Calculations on SiH3* on Si-terminated Mo3Si(110) precovered by CO* at 3.0 nm⁻² (surface cell area 1.35 nm²) with RPBE//rev-vdW-DF2 (remark: the same calculation in rev-vdW-DF2 missed its lab check on clean surfaces) yield a formation energy w.r.t. SiH4(g) + H2(g) of -0.68 eV and a ΔE_ads relative to the clean surface (positive = weaker adsorption) of 0.00 eV.
Calculations on nitrogen vacancy near the interface of (0001)-oriented GaN with Al2SiO5 (1.5 Å into the GaN from interface 1, the Ga face, (0001), of GaN against Al2SiO5, at a site bonded to 4 Ga, Fermi level at the VBM of GaN, against N2 molecules) with HSE06 (remark: one site in one model; a charge may be bound only by the small cell; not checked against measurements) yield a formation energy for a defect charge of -2 of 11.10 eV.
With r²SCAN, we obtain for O_i near the interfaces of the HfO2/SiO2/Si(110) stack (0.4 Å into the Si from interface 1, the upper (110) face of Si against SiO2, bonded to 2 Si at charge 0, bonded to 2 Si at charge -2, Fermi level at the VBM of Si, against O2 molecules) (remark: one site in one model; its depth differs with its charge; not checked against measurements) a formation energy for a defect charge of -2 of -0.67 eV.
Calculations on AlH2Cp adsorbed on Al-terminated Ni2Al3(10-11) with optB88-vdW//rev-vdW-DF2 (remark: the same calculation in rev-vdW-DF2 missed its lab check; an adsorbate's ring lies on the surface, and has nearly left its metal) yield a formation energy (against AlH2Cp(g)) of -2.36 eV and a formation energy w.r.t. Al(s) + CH4(g) + H2(g) of 4.04 eV.
Calculations on an O vacancy near the polar 4H-SiC/SiO2 interfaces (model 3) (5.3 Å into the amorphous SiO2 from interface 1, the Si face, (0001), of 4H-SiC against SiO2, at a site bonded to 2 Si, Fermi level at the VBM of 4H-SiC, against O2 molecules) with HISS (remark: one site in one model; not converged with the cell's size; not checked against measurements) yield a formation energy for a defect charge of +2 of 3.59 eV.
Calculations on CHC(O)CC(O)O adsorbed on Ir(100) with rev-vdW-DF2 (remark: this method missed its lab check) yield a formation energy relative to CH4(g), H2O(g) and H2(g) of 4.79 eV.
With optB88-vdW//rev-vdW-DF2, we obtain for atomic H adsorbed on Al/Ni-terminated NiAl(110) precovered with 11.0 H per nm² (1.64 nm² cell) (remark: the same calculation in rev-vdW-DF2 missed its lab check on clean surfaces) a formation energy E_f with respect to gaseous H2 of 0.00 eV.
With r2SCAN+rVV10, we obtain for an O vacancy near the interface of amorphous Al2O3 on single-layer WSe2 (2.1 Å from interface 1 on the amorphous Al2O3 side, site bound to 3 Al, Fermi energy at the valence band edge of the WSe2 monolayer, chemical potential from molecular O2) (remark: one site in one model; not checked against measurements) a formation energy for a defect charge of +1 of 5.07 eV and a formation energy for a defect charge of 0 of 6.15 eV.
Calculations on CH3O adsorbed on Rh(211) precovered with 1.7 hfac per nm² (1.78 nm² cell, hfac: hexafluoroacetylacetonate) with optB88-vdW//rev-vdW-DF2 (remark: the same calculation in rev-vdW-DF2 missed its lab check on clean surfaces; the layer has a lower arrangement that the search missed; the search may have missed a lower arrangement of the layer) yield a formation energy relative to CH4(g), H2O(g) and H2(g) of 0.24 eV.
With HSE06 (relaxed in HSE06), we obtain for an interstitial N2 molecule in amorphous Ga-Zn oxide (Ga:Zn = 5:1) (mean over sites beside voids, Fermi level at the conduction band minimum, against N2 gas) (remark: a learned potential made the glass; not checked against measurements; without dispersion) an energy of formation for charge state 0 of 1.38 eV.
Calculations on O_i at the a-SiO2/a-InGaZnO4 interface (model no. 2) (6.3 Å into the amorphous InGaZnO4 from interface 2, bonded to 1 Ga + 1 In + 1 Zn at charge +2, bonded to 1 Ga + 1 In + 1 Zn at charge -2, Fermi level at the VBM of amorphous InGaZnO4, against O2 molecules) with HISS (remark: one site in one model; the defect moves or rebonds away from this site; not converged with the cell's size; its depth differs with its charge; not checked against measurements) yield a formation energy for a defect charge of -2 of 5.51 eV.
Calculations on interstitial O in non-crystalline In-Ga oxide of metal ratio In:Ga = 1:1 (mean over 6 sites with 2 In + 2 Ga around the defect's anion, Fermi level at the conduction band minimum, against ½O2) with HSE06 (remark: a learned potential made the glass; not checked against measurements, and a related check on crystals missed) yield an energy of formation for charge state -2 of -0.88 eV.
With optB88-vdW//rev-vdW-DF2, we obtain for atomic Si adsorbed on Si-terminated tetragonal WSi2(112) precovered with 12.1 O per nm² (surface cell area 1.24 nm²) (remark: the same calculation in rev-vdW-DF2 missed its lab check on clean surfaces; the surface itself rearranges; the layer rearranges into a higher form than its reference, and a lower one may exist; may include a further rebuilding of the surface) a formation energy w.r.t. SiH4(g) + H2(g) of 0.54 eV and a ΔE_ads relative to the clean surface (positive = weaker adsorption) of 0.53 eV.
With HSE06+D3(BJ), we obtain for interstitial H near the interface of amorphous HfO2 on monolayer WSe2 (5.6 Å into the amorphous HfO2 from interface 2, bonded to 1 O at charge +1, bonded to 3 Hf at charge -1, Fermi level at the VBM of monolayer WSe2, against H2 molecules) (remark: one site in one model; not checked against measurements) a formation energy for a defect charge of +1 of -0.99 eV, a formation energy for a defect charge of 0 of 2.50 eV and a formation energy for a defect charge of -1 of 2.25 eV.
Calculations on oxygen at an interstitial site near the junction of orthorhombic-phase Hf0.5Zr0.5O2(100) and amorphous SiO2 (0.4 Å into the orthorhombic Hf0.5Zr0.5O2 from interface 2, bonded to 1 Hf + 1 Si + 1 Zr at charge +2, bonded to 1 Hf + 1 Si + 1 Zr at charge -2, Fermi level at the VBM of orthorhombic Hf0.5Zr0.5O2, against O2 molecules) with HSE06 (remark: one site in one model; the defect moves or rebonds away from this site; not checked against measurements) yield a formation energy for a defect charge of +1 of -0.93 eV, a formation energy for a defect charge of 0 of 0.55 eV, a formation energy for a defect charge of -1 of 3.92 eV and a formation energy for a defect charge of -2 of 5.39 eV.
Calculations on V_Si near the SiO2/Si0.25Ge0.75(001) interface (Si0.25Ge0.75 strain-relaxed) (z = 2.4 Å into Si0.25Ge0.75 from interface 1, NN: 2 Ge + 2 Si, E_F = Si0.25Ge0.75 VBM, against Si) with r²SCAN (remark: one site in one model; the defect moves or rebonds away from this site; its rebonding leaves an atom further out short of a bond; not converged with the cell's size; not checked against measurements) yield a formation energy for a defect charge of -3 of 3.83 eV and a formation energy for a defect charge of -4 of 4.48 eV.
Calculations on CH3CH(CH3)N adsorbed on Al/Cu-terminated θ-CuAl2 (101) slab with rev-vdW-DF2 (remark: this method missed its lab check) yield a formation energy relative to CH4(g), NH3(g) and H2(g) of 1.13 eV.
Calculations on Hf(CpH) adsorbed on Hf/N-terminated HfN(100) with RPBE//rev-vdW-DF2 (remark: the same calculation in rev-vdW-DF2 missed its lab check; some starts fell apart, so it may be short-lived) yield a formation energy w.r.t. Hf(s) + CH4(g) + H2(g) of 6.97 eV.
With RPBE//rev-vdW-DF2, we obtain for AlH(CH3)2Cl adsorbed on Al/Cu-terminated η2-CuAl (001) (b < c < a axis convention) (remark: the same calculation in rev-vdW-DF2 missed its lab check) an energy of formation from Al(s), CH4(g), HCl(g) and H2(g) of -0.80 eV.
With rev-vdW-DF2, we obtain for Al(CH3)2 adsorbed on Al-terminated RuAl(100) precovered with 2.5 acac per nm² (1.61 nm² cell, acac: acetylacetonate) (remark: this method missed its lab check on clean surfaces) a formation energy w.r.t. Al(s) + CH4(g) + H2(g) of 0.56 eV.
Calculations on CH3C(O)CC(CH3)O on O/Mo(110) at an O precoverage of 11.4 atoms/nm² (surface cell area 1.75 nm²) with optB88-vdW//rev-vdW-DF2 (remark: the same calculation in rev-vdW-DF2 missed its lab check on clean surfaces; the layer has a lower arrangement that the search missed) yield a formation energy relative to CH4(g), H2O(g) and H2(g) of 3.59 eV.
With HSE06, we obtain for interstitial O near the interface of SiO2 on Si(110) (1.2 Å into the Si from interface 2, bonded to 2 Si at charge 0, bonded to 2 Si at charge -2, Fermi level at the VBM of Si, against O2 molecules) (remark: one site in one model; not checked against measurements) a formation energy for a defect charge of 0 of -3.55 eV.
With HSE06 (relaxed in HSE06), we obtain for Cl on O's site in amorphous In-Ga-Zn oxide (In:Ga:Zn = 1:1:2) (at an O site originally bonded to Zn at 1.93 Å, Zn at 2.01 Å, In at 2.08 Å, Zn at 2.11 Å, Fermi level at the conduction band minimum, against ½Cl2 and ½O2) (remark: a learned potential made the glass; not checked against measurements; one site in one model; includes a lasting rearrangement of the glass) an energy of formation for charge state +1 of 1.17 eV.
Calculations on a near-interfacial O_i defect in the Al2O3-on-4H-SiC(0001) structure (5.2 Å into the amorphous Al2O3 from interface 2, the C face, (000-1), of 4H-SiC against Al2O3, bonded to 2 Al at charge 0, bonded to 3 Al at charge -2, Fermi level at the VBM of 4H-SiC, against O2 molecules) with HSE06 (remark: one site in one model; not checked against measurements) yield a formation energy for a defect charge of -1 of 1.45 eV.
Calculations on O at an interstitial site in amorphous In-Ga-Zn oxide (In:Ga:Zn = 10:1:1 at. ratio) (where, in charge state 0, a peroxide bond joins an O with 2.17 and 2.21 Å bonds to In and an O with 2.16 and 2.24 Å bonds to In, E_F at the conduction band bottom, referenced to half the energy of O2) with r²SCAN (remark: a learned potential made the glass; not checked against measurements, and a related check on crystals missed; one site in one model; includes a lasting rearrangement of the glass) yield an energy of formation for charge state 0 of 0.34 eV.
With HSE06, we obtain for substitutional N on an O site near the amorphous Al2O3/amorphous InGaZnO4 interface (2.7 Å into the amorphous InGaZnO4 from interface 2, at a site bonded to 1 Ga + 2 In + 1 Zn, Fermi level at the VBM of amorphous InGaZnO4, against N2 molecules and O2 molecules) (remark: one site in one model; the defect moves or rebonds away from this site; not converged with the cell's size; an unsure charge correction; not checked against measurements) a formation energy for a defect charge of +5 of -5.91 eV and a formation energy for a defect charge of +4 of -4.58 eV.
Calculations on Co(CH3N(CH2)CH2CH2N(CH3)CH3) adsorbed on Al/Co-terminated CoAl(110) precovered with 5.5 AlCl per nm² (surface cell area 0.91 nm²) with rev-vdW-DF2 (remark: this method missed its lab check on clean surfaces; an adsorbed state may be short-lived) yield an energy of formation from Co(s), CH4(g), NH3(g) and H2(g) of 5.84 eV and a ΔE_ads relative to the clean surface (positive = weaker adsorption) of 0.62 eV.
Calculations on fluorine incorporated in place of oxygen in an amorphous In-Zn-O network (In-to-Zn ratio of 1 to 2) (E_F = E_C, relative to ½F2 and ½O2, O site bonded in the pristine host to Zn at 1.92, 1.99 and 2.08 Å and In at 2.10 Å) with HISS (remark: a learned potential made the glass; not checked against measurements; one site in one model) yield an energy of formation for charge state +1 of -1.03 eV.
With DD-PBE0, we obtain for one incorporated water molecule, molecular or as an OH pair, in amorphous Ga-Zn-O with atomic ratio Ga:Zn = 1:2 (at a site beside a void where it rests at charge 0 as two hydroxyls, with O bonded to Ga at 1.98 Å, Zn at 2.06 Å, Zn at 2.11 Å, and O bonded to Zn at 2.03 Å, Zn at 2.08 Å, Zn at 2.09 Å, Fermi level at the conduction band minimum, against water vapour) (remark: a learned potential made the glass; not checked against measurements, and a related check on crystals missed; without dispersion; one site in one model) an energy of formation for charge state 0 of -1.28 eV.
With rev-vdW-DF2, we obtain for SiH3SiH2 on the Si-terminated TiSi2(111) slab (Strukturbericht C54, initial I adatom density 5.9 per nm²) (surface cell area 1.36 nm²) (remark: this method missed its lab check on clean surfaces; the layer rearranges into a higher form than its reference, and a lower one may exist; the layer has a lower arrangement that the search missed) a formation energy w.r.t. SiH4(g) + H2(g) of -0.25 eV and a ΔE_ads relative to the clean surface (positive = weaker adsorption) of 0.28 eV.
With optB88-vdW//rev-vdW-DF2, we obtain for CCHCC on the Al-precovered (15.6 atoms nm⁻²), Al/Ir-terminated IrAl(110) surface (surface cell area 1.02 nm²) (remark: the same calculation in rev-vdW-DF2 missed its lab check on clean surfaces; an adsorbed state may be short-lived) a formation energy w.r.t. CH4(g) + H2(g) of 6.12 eV and a ΔE_ads relative to the clean surface (positive = weaker adsorption) of -0.55 eV.
Calculations on SiF3 on Pt(111) with optB88-vdW//rev-vdW-DF2 (remark: the same calculation in rev-vdW-DF2 missed its lab check) yield a formation energy relative to HF(g), SiH4(g) and H2(g) of -5.35 eV.